Simulation summary

Q: What does PBE+D3(BJ) give for a two-dimensional structure of gallium selenide (GaSe)?
A: The ionization potential is 5.8 eV.

Task: estimate the PET-MAD-S 1.6 (machine-learned potential) result for PdNiAs in P-62m (+1.2% uniaxial strain along [11-20]).
Answer: volume per atom 14 Å³ per atom

Task: estimate the GFN1-xTB (tight binding) result for ordered In0.5Ga0.5N in P3m1 (+1.5% (10-10) biaxial strain).
Answer: strain energy 3.289 meV/atom and mean biaxial stress (tension positive) 2.321 GPa

Task: estimate the PET-OMat-S (machine-learned potential) result for Al4 Cu1 Ru1 in I422.
Answer: modulus of rigidity (Hill average) 30.26 GPa, Hill-averaged Young's modulus 80.08 GPa, C11 113.0 GPa, C12 105.3 GPa, C13 24.65 GPa and C33 149.2 GPa

Q: What does PBEsol give for C2 Si1 Ti1 in P63mc (+1.5% (0001) biaxial strain)?
A: The volume per atom is 12 Å³ per atom.

Task: estimate the AM05 result for matlockite PbFCl.
Answer: modulus of rigidity (Hill average) 20.91 GPa, Hill-averaged Young's modulus 55.87 GPa, C11 86.27 GPa, C12 45.35 GPa and C13 44.78 GPa

Q: What does HSE06 give for hafnium germanate (HfGeO4) in P-4m2 (constrained to the HfSnO4 lattice)?
A: The theoretical band gap E_g is 1.8 eV.

Q: What does PBEsol give for ordered Rb0.5Li0.5Te in P63/mmc (P = 1.5 GPa) (remark: without LO-TO splitting)?
A: The highest phonon wavenumber at q = 0 (without LO–TO splitting) is 205 1/cm.